Simulation summary

Within HSE06 on r²SCAN geometries, a Ga atom (bonded to 4 O; 2.45 Å from the defect) at interstitial H (charge +1; as a hydroxyl; nearest metals Ga at 2.5 Å, Zn at 2.5 Å, Zn at 2.8 Å, Ga at 3.0 Å and Zn at 3.3 Å) in amorphous gallium zinc oxide with an atomic Ga:Zn ratio of 1:2 (remark: such values missed their lab check; a learned potential made the glass; includes a lasting rearrangement of the glass) is found to have a quadrupole coupling C_Q of ⁷¹Ga of -16.6 MHz.
Within HSE06 on r²SCAN geometries, a Ga atom (bonded to 5 O; 2.15 Å from the defect) at an O vacancy holding one H (charge -1; as H on metal; the missing O was bonded to 1 Ga and 3 Zn; nearest metals Zn at 1.7 Å, Zn at 1.9 Å, Ga at 2.2 Å, Zn at 2.6 Å and Ga at 3.2 Å) in amorphous gallium zinc oxide with an atomic Ga:Zn ratio of 1:1 (remark: such values missed their lab check; a learned potential made the glass; metals trap two of the electrons) is found to have a quadrupole coupling C_Q of ⁷¹Ga of -4.6 MHz.
Within r²SCAN, a Ga atom (neighbours O at 1.84, 1.88 and 1.95 Å; H at 1.54 Å; nearest metal Zn at 2.86 Å; 1.54 Å from the defect) at an O vacancy holding one H (charge -1; as H on metal; the missing O was bonded to 2 Ga and 1 Zn; nearest metals Ga at 1.7 Å, Zn at 1.9 Å, Ga at 2.5 Å, Zn at 3.2 Å and Ga at 3.3 Å) in amorphous In-Ga-Zn oxide (In:Ga:Zn = 1:3:6) (remark: such values missed their lab check; a learned potential made the glass; it may ionize in a larger cell; metals trap two of the electrons, and in HSE06 such forms are almost never as stable as charge +1) is found to have a quadrupole coupling C_Q of ⁷¹Ga of -29.1 MHz and a field-gradient asymmetry η of 0.48.
A Ga atom (bonded to 4 O; 2.87 Å from the defect) at interstitial H (charge -1; as a hydroxyl; nearest metals Zn at 2.4 Å, Zn at 2.5 Å, In at 2.6 Å, Ga at 2.9 Å and Ga at 3.3 Å) in a-In–Ga–Zn–O with cation ratio In:Ga:Zn = 2:3:1 was studied in r²SCAN (remark: such values missed their lab check; a learned potential made the glass; metals trap two of the electrons, and in HSE06 such forms are almost never as stable as charge +1; includes a lasting rearrangement of the glass), where its quadrupole coupling C_Q of ⁷¹Ga equals 19.4 MHz and its field-gradient asymmetry η equals 0.21.
Within HSE06 on r²SCAN geometries, a Ga atom (bonded to 4 O; to 5 O without the defect; 2.22 Å from the defect) at an O vacancy (charge 0; the missing O was bonded to 1 In and 2 Ga; nearest metals Ga at 1.4 Å, In at 1.9 Å, Ga at 2.2 Å, In at 3.6 Å and Ga at 3.7 Å) in amorphous In-Ga oxide (In:Ga = 1:1) (remark: such values missed their lab check; a learned potential made the glass) is found to have a quadrupole coupling C_Q of ⁷¹Ga of -10.4 MHz.
A Ga atom (bonded to 4 O; 3.89 Å from the defect) at an O vacancy (charge +2; the missing O was bonded to 1 In and 2 Zn; nearest metals Zn at 2.0 Å, In at 2.2 Å, Zn at 2.4 Å, Ga at 2.7 Å and Ga at 2.7 Å) in non-crystalline InGaZnO4 was studied in HSE06 on r²SCAN geometries (remark: such values missed their lab check; a learned potential made the glass), where its quadrupole coupling C_Q of ⁷¹Ga equals 9.8 MHz.
Within r²SCAN, a Ga atom (bonded to 4 O; 3.33 Å from the defect) at an O vacancy (charge +2; the missing O was bonded to 3 Ga; nearest metals Ga at 2.2 Å, Ga at 2.5 Å, Ga at 2.6 Å, Ga at 3.1 Å and Zn at 3.1 Å) in amorphous gallium zinc oxide with an atomic Ga:Zn ratio of 5:1 (remark: such values missed their lab check; a learned potential made the glass) is found to have a quadrupole coupling C_Q of ⁷¹Ga of 19.2 MHz and a field-gradient asymmetry η of 0.56.
A Ga atom (bonded to 4 O; 3.43 Å from the defect) at an O vacancy holding one H (charge -1; as H on metal; the missing O was bonded to 3 Ga; nearest metals Ga at 1.6 Å, Ga at 1.7 Å, Ga at 2.2 Å, Zn at 3.3 Å and Ga at 3.5 Å) in amorphous gallium zinc oxide with an atomic Ga:Zn ratio of 2:1 was studied in HSE06 on r²SCAN geometries (remark: such values missed their lab check; a learned potential made the glass; metals trap two of the electrons), where its quadrupole coupling C_Q of ⁷¹Ga equals 20.9 MHz.
A Ga atom (bonded to 4 O at 1.81 to 1.86 Å) in amorphous indium gallium oxide with an atomic In:Ga ratio of 1:5 (pristine structure from quench run 5) was studied in HSE06 on r²SCAN geometries (remark: such values missed their lab check; a learned potential made the glass; the sign means little, as η is near 1), where its quadrupole coupling C_Q of ⁷¹Ga equals -21.1 MHz.
Within LAK on r²SCAN geometries, a Ga atom (bonded to 6 O; 3.85 Å from the defect) at interstitial H (charge -1; as H on metal; nearest metals Ga at 1.7 Å, Ga at 1.9 Å, Ga at 2.8 Å, Ga at 3.2 Å and Ga at 3.3 Å) in non-crystalline Ga2O3 (remark: such values missed their lab check; a learned potential made the glass; usually not the lowest form at this charge) is found to have a quadrupole coupling C_Q of ⁷¹Ga of 19.9 MHz.
A Ga atom (bonded to 4 O at 1.81 to 1.99 Å) in a-In–Ga–Zn–O with cation ratio In:Ga:Zn = 1:4:1 (pristine structure from quench run 4) was studied in r²SCAN (remark: such values missed their lab check; a learned potential made the glass), where its quadrupole coupling C_Q of ⁷¹Ga equals 30.2 MHz and its field-gradient asymmetry η equals 0.44.
A Ga atom (bonded to 4 O; 2.51 Å from the defect) at interstitial H (charge -1; as a hydroxyl; nearest metals Ga at 2.5 Å, In at 2.7 Å, Ga at 2.8 Å, Ga at 3.0 Å and In at 3.1 Å) in amorphous indium gallium oxide with an atomic In:Ga ratio of 1:2 was studied in LAK on r²SCAN geometries (remark: such values missed their lab check; a learned potential made the glass; metals trap two of the electrons, and in HSE06 such forms are almost never as stable as charge +1; the sign means little, as η is near 1), where its quadrupole coupling C_Q of ⁷¹Ga equals -8.2 MHz.
A Ga atom (bonded to 4 O; 3.53 Å from the defect) at interstitial H (charge +1; as a hydroxyl; nearest metals Ga at 2.2 Å, In at 2.6 Å, In at 2.6 Å, In at 2.7 Å and In at 2.7 Å) in amorphous indium gallium oxide with an atomic In:Ga ratio of 3:1 was studied in HSE06 on r²SCAN geometries (remark: such values missed their lab check; a learned potential made the glass; the sign means little, as η is near 1), where its quadrupole coupling C_Q of ⁷¹Ga equals -9.1 MHz.
A Ga atom (bonded to 4 O; 2.07 Å from the defect) at an O vacancy (charge +2; the missing O was bonded to 2 Ga and 2 Zn; nearest metals Ga at 2.1 Å, Zn at 2.2 Å, Zn at 2.4 Å, Ga at 2.4 Å and Zn at 3.2 Å) in a-In–Ga–Zn–O with cation ratio In:Ga:Zn = 2:1:3 was studied in HSE06 on r²SCAN geometries (remark: such values missed their lab check; a learned potential made the glass), where its quadrupole coupling C_Q of ⁷¹Ga equals 33.2 MHz.